HSE06 ΔSCF on r2SCAN+rVV10 geometries gives an O atom (in C5H8O2; bonded to H and C; donating an H bond to O) of reacted acetylacetone (enol) (turned into C6H11O2 (with CH3 from the slab, on Si)) on amorphous SiO2 slab with 2.1 –OSiMe3/nm² and 2.1 OH/nm² on its surface (θ = 0.69 nm⁻²) (remark: its lab check passed, but had no case like this; one small patch, and a learned potential made the glass; the surface is metastable, as it has a lower form; other products may be lower) an O 1s binding energy (referenced to the vacuum level of the adsorbate-free surface, calibrated to one measured line) of 537.72 eV and an O 1s core-level shift with respect to the substrate line of 0.18 eV.
r2SCAN ΔSCF on r2SCAN+rVV10 geometries gives an O atom (in a molecule with no bond to the surface; bonded to C; one of 6 alike) of intact adsorbed dicobalt hexacarbonyl tert-butylacetylene on hydroxylated α-Al2O3(0001) slab carrying 15.3 bridging OH groups per square nanometer of surface (θ = 0.73 nm⁻²) (remark: its lab check passed, but had no case like this; less sure, as electrons probably drifted into a level that the hole pulls down) an O 1s binding energy (referenced to the vacuum level of the adsorbate-free surface, calibrated to one measured line) of 538.60 eV, an O 1s core-level shift with respect to the substrate line of 4.36 eV and a final-state relaxation term in BE(O 1s) − BE(substrate O 1s) of -0.04 eV.